Relaxed structures from a DFT study of the reaction AlH3(N(CH3)3)* → AlH3* + N(CH3)3* on Al/Sc-terminated Al3Sc(111) precovered with 2.5 Me-amd per nm²

They can include metastable forms and reference structures, such as a clean host or a free molecule. Learned potentials proposed many of the starting structures, and made any amorphous part.

A slab (Al84C20H45N10Sc28), relaxed in rev-vdW-DF2 with the first 56 atoms held:
187
Lattice="15.3199 0 0 -7.66 13.2674 0 0 0 27.5" pbc="T T F"
Sc 0 0 6
Al 7.66 0 6
Al 2.736 0.948 6
Al 10.396 0.948 6
Sc 5.471 1.895 6
Al 13.131 1.895 6
Al 0.547 2.843 6
Al 8.207 2.843 6
Al 3.283 3.791 6
Sc 10.943 3.791 6
Al -1.641 4.738 6
Al 6.019 4.738 6
Sc 1.094 5.686 6
Al 8.754 5.686 6
Al -3.83 6.634 6
Al 3.83 6.634 6
Al -1.094 7.581 6
Sc 6.566 7.581 6
Al 1.641 8.529 6
Al 9.301 8.529 6
Sc -3.283 9.477 6
Al 4.377 9.477 6
Al -0.547 10.424 6
Al 7.113 10.424 6
Al -5.471 11.372 6
Sc 2.189 11.372 6
Al -2.736 12.32 6
Al 4.924 12.32 6
Al 6.019 0.316 8.364
Al 13.678 0.316 8.364
Al 1.094 1.264 8.364
Sc 8.754 1.264 8.364
Al 3.83 2.211 8.364
Al 11.49 2.211 8.364
Sc -1.094 3.159 8.364
Al 6.566 3.159 8.364
Al 1.641 4.107 8.364
Al 9.301 4.107 8.364
Sc 4.377 5.054 8.364
Al 12.037 5.054 8.364
Al -0.547 6.002 8.364
Al 7.113 6.002 8.364
Al 2.189 6.95 8.364
Sc 9.848 6.95 8.364
Al -2.736 7.897 8.364
Al 4.924 7.897 8.364
Sc 0 8.845 8.364
Al 7.66 8.845 8.364
Al -4.924 9.793 8.364
Al 2.736 9.793 8.364
Al -2.189 10.74 8.364
Sc 5.471 10.74 8.364
Al 0.547 11.688 8.364
Al 8.207 11.688 8.364
Sc -4.377 12.636 8.364
Al 3.283 12.636 8.364
Sc 12.038 0.626 10.73
Al 4.896 3.459 10.735
Al -0.049 4.391 10.693
Sc 7.639 4.444 10.738
Al 2.728 5.369 10.683
Al 10.4 5.354 10.699
Sc -2.189 6.315 10.742
Al 0.538 7.298 10.678
Al 8.168 7.262 10.693
Al -1.642 9.185 10.734
Sc 8.806 10.109 10.706
Al -6.026 12.951 10.745
Al 4.381 0.639 10.76
Al -0.571 1.577 10.797
Al 7.119 1.615 10.789
Al 9.806 2.5 10.765
Al 12.61 3.468 10.768
Al 5.402 6.272 10.827
Al -4.392 8.146 10.811
Al 6.003 9.202 10.798
Al 1.086 10.123 10.786
Al -3.839 11.102 10.815
Al 3.828 11.075 10.773
Sc -1.101 12.038 10.784
Al 6.588 11.994 10.772
Al 1.636 12.984 10.768
Sc 2.153 2.499 10.87
Sc 3.267 8.251 10.855
Sc 1.051 5.66 12.898
Sc 10.96 3.785 13.035
Al 8.905 5.717 13.004
Al -0.945 7.589 12.997
Al 9.2 8.448 13.018
Al -0.503 10.329 13.044
Al 7.175 10.45 13.031
Al 7.788 0.125 13.118
Al 2.834 0.706 13.111
Al 3.297 3.899 13.055
Sc 6.518 7.557 13.14
Sc -3.273 9.458 13.146
Al 4.994 12.239 13.136
Al 10.39 1.033 13.193
Sc 5.464 1.904 13.25
Al 13.123 1.912 13.207
Al -1.635 4.718 13.248
Al 3.656 6.565 13.165
Sc 0.03 0.015 13.267
Al 8.207 2.891 13.252
Al 6.004 4.708 13.27
Al 11.52 6.545 13.329
Al 4.438 9.506 13.315
Al -5.478 11.329 13.279
Sc 2.233 11.385 13.281
Al 0.552 2.883 13.465
Al -2.441 12.298 13.514
Al 1.557 8.481 13.558
N 6.083 6.061 14.694
N -3.775 7.96 14.677
C -5.016 8.794 14.746
N -4.685 10.259 14.731
C 4.853 6.924 14.826
N 5.2 8.382 14.753
N 0.103 0.501 15.442
N 5.169 1.474 15.422
N 0.714 2.728 15.409
N -1.929 12.498 15.423
H 4.372 3.406 15.499
H 1.522 4.653 15.456
N 1.428 8.758 15.513
H -1.33 10.494 15.542
N 2.298 10.905 15.457
H 3.202 12.798 15.479
H 0.377 6.957 15.622
H 7.402 11.713 15.582
H 7.746 5.191 15.652
H -2.151 7.11 15.701
H 9.18 7.308 15.823
H 5.822 10.108 15.776
C 6.837 5.757 15.918
C -3.035 7.729 15.924
C 9.399 8.382 15.901
H 8.449 8.937 15.867
H -4.412 11.999 15.887
H 3.719 5.515 16.024
C 5.533 9.07 16.006
C -4.62 10.929 16.038
C 5.512 0.377 16.093
C 0.341 1.635 16.094
C 1.01 3.955 16.141
C 4.04 6.567 16.062
H 3.149 7.203 16.107
C 4.695 2.62 16.198
C 1.86 9.859 16.154
C -1.305 11.403 16.162
C 2.852 12.04 16.198
C 7.378 12.602 16.233
C 0.718 7.752 16.301
H -2.677 8.667 16.385
H -0.244 11.618 16.379
H 0.1 4.46 16.516
H 7.155 6.662 16.457
H 6.255 5.134 16.621
H 6.372 8.603 16.55
H -5.58 10.851 16.577
H 6.347 12.683 16.629
H -3.64 7.184 16.672
H 4.668 9.112 16.695
H -3.836 10.514 16.693
H 3.823 2.367 16.83
H 5.483 3.061 16.834
H -0.18 8.169 16.79
H 3.726 11.759 16.814
H 2.1 12.537 16.84
H 9.863 8.562 16.889
H 1.7 3.789 16.987
H 4.613 6.713 16.997
H 1.344 7.285 17.083
H -1.818 11.178 17.113
H 8.068 12.407 17.073
C 5.678 0.379 17.595
C 0.19 1.71 17.596
C 1.813 9.864 17.665
H 6.699 0.066 17.861
H -0.592 1.028 17.95
H -0.066 2.722 17.926
H 5.502 1.363 18.034
H 0.769 9.826 18.015
H 1.13 1.422 18.098
H 2.314 8.972 18.07
H 2.284 10.75 18.099
H -2.671 12.928 18.069
